DFT results

tetragonal ordered Sn0.25Ge0.125Si0.625 (P-42m) | HSE06 | calculated bandgap energy: 0.80 eV
orthorhombic ordered AlP0.75As0.25 (Amm2), -4.5% biaxial strain in the (010) plane, other dimensions held | r2SCAN | calculated bandgap energy: 1.16 eV
monoclinic Ba2GeTe4 (P2_1/m) | rSCAN | calculated bandgap energy: 0.82 eV
AuAgIn3Sn (Pmm2), at 3 GPa | HSE06 | wavenumber of the lowest-lying optical phonon at the Brillouin zone centre (negative if imaginary): 50.91 cm-1